When the reaction Mo(cht)(CO)3 → C10H7MoO3* + H* (by C-H scission, on the surface's metal atoms; Mo(cht)(CO)3 = tricarbonyl(cycloheptatriene)molybdenum) at a full inhibitor layer of 3-hexyne (bound by hexyne → C6H9* + ½ H2; 2.8 per nm²), less one molecule per cell, on TiN (100), bare (1.78 nm² supercell, gas pressure 10 Pa) is calculated with transition-state theory on optB88-vdW//r2SCAN+rVV10 (remark: not checked against measurements; from a constrained structure, not a true saddle; other bonds change too; with estimated vibrations), the log10 of the reverse rate constant in s⁻¹ (250 °C) is 8.8 and the log10 of the reaction probability per collision (250 °C) is -10.0.
When the reaction C8H10N* + H2 → PhNMe2 + H* at a full inhibitor layer of N,N-dimethylaniline (bound by PhNMe2 → C8H10N* + ½ H2; 2.0 per nm²) on pristine Mo(110) (1.54 nm² of surface per supercell) is calculated with optB88-vdW//r2SCAN+rVV10 (remark: r2SCAN+rVV10 missed its lab check on layers' densities and losses), the activation barrier (from the adsorbed state) is 0.68 eV, the transition-state energy (relative to the separated reactants) is 0.59 eV, the largest barrier from a minimum on the path itself is 1.76 eV, the reaction energy (from the separated reactants to the adsorbed products) is -0.51 eV, the reaction energy (from the separated reactants to the separated products) is 1.84 eV and the desorption energy of the gaseous product is 2.35 eV.
We ran transition-state theory on optB88-vdW//r2SCAN+rVV10 on the reaction HfCp(NMe2)3 → Hf(C5H5)(NMe2)2* + NMe2* (HfCp(NMe2)3 = (cyclopentadienyl)tris(dimethylamido)hafnium) at a full inhibitor layer of octylphosphonic acid (bound by OctPO3H2 → PC8H18O3* + ½ H2; 5.4 per nm²) on pristine W(110) (1.48 nm² supercell, gas pressure 10 Pa) (remark: not checked against measurements; a structure isn't fully relaxed; a surface atom is drawn up, over an unknown barrier; from a constrained structure, not a true saddle; its electronic state is in doubt; with estimated vibrations) and found that its log10 of the rate constant of the reaction from the adsorbed state in s⁻¹ (250 °C) is -124.5.
We ran r2SCAN+rVV10 on the reaction O-H* + HfCl4 → O-HfCl3* + HCl at a full inhibitor layer of phenylphosphonic acid (bound by PhPO3H2 + OH* → PC6H5O3* + H* + H2O; 3.3 per nm²), less one molecule per cell, on amorphous HfO2 with 6.7 OH/nm² (1.19 nm² of surface per supercell) (remark: not checked against measurements; one patch of a glass that a learned potential made) and found that its reaction energy (from the separated reactants to the separated products) is -0.65 eV.
We ran optB88-vdW//r2SCAN+rVV10 on the reaction [C8H11O2Si]* + Mo(CO)6 → [C8H11O2Si]Mo(CO)5* + CO at a full inhibitor layer of trimethoxy(phenyl)silane (bound by SiPh(OMe)3 + H* → SiC8H11O2* + CH4O; 1.8 per nm²) on amorphous Al2O3 with 7.2 OH/nm² (1.11 nm² of surface per supercell) (remark: not checked against measurements; one patch of a glass that a learned potential made; the slab has a lower form) and found that its transition-state energy (relative to the separated reactants) is 0.54 eV, its activation barrier (from the adsorbed state) is 1.31 eV, its reaction energy (from the separated reactants to the adsorbed products) is 0.07 eV and its reaction energy (from the separated reactants to the separated products) is 0.22 eV.
When the reaction O-[C6H15Si]* + HfCl4 → O-HfCl3* + [C6H15Si]Cl at a full inhibitor layer of (tert-butyl)(dimethylamino)dimethylsilane (bound by SiMe2(tBu)(NMe2) + H* → SiC6H15* + C2H7N; 2.1 per nm²), less one molecule per cell, on amorphous SiO2 with 4.1 OH/nm² (1.45 nm² of surface per supercell) is calculated with HSE06-D3(BJ)//r2SCAN+rVV10 (remark: not checked against measurements; one patch of a glass that a learned potential made; the slab has a lower form), the transition-state energy (relative to the separated reactants) is 1.05 eV, the activation barrier (from the adsorbed state) is 2.31 eV, the reaction energy (from the separated reactants to the adsorbed products) is -0.40 eV and the reaction energy (from the separated reactants to the separated products) is 0.18 eV.
We ran transition-state theory on optB88-vdW//r2SCAN+rVV10 on the reaction [C3H3N2]* + Ru(tmm)(CO)3 → [C3H3N2]Ru(tmm)(CO)2* + CO (Ru(tmm)(CO)3 = tricarbonyl(trimethylenemethane)ruthenium) at a full inhibitor layer of imidazole (bound by imidazole → C3H3N2* + ½ H2; 4.4 per nm²), less one molecule per cell, on pristine Ru(0001) (1.57 nm² supercell, gas pressure 10 Pa) (remark: not checked against measurements; from a constrained structure, not a true saddle; other bonds change too; the top may be a constrained point on the way into the layer; with estimated vibrations) and found that its log10 of the rate constant of the reaction from the adsorbed state in s⁻¹ (250 °C) is -3.7.
When tricarbonyl(trimethylenemethane)ruthenium adsorbed on a full inhibitor layer of pyridine (bound by pyridine → pyridine*; 1.9 per nm²), less one molecule per cell, on model ruthenium native oxide, disordered RuO2 on Ru(0001), OH density 3.8 per nm² (1.57 nm² of surface per supercell) is calculated with rev-vdW-DF2//r2SCAN+rVV10 (remark: not checked against measurements; its electronic state is in doubt; one patch of a glass that a learned potential made), the molecular adsorption energy (negative if bound) is -0.85 eV.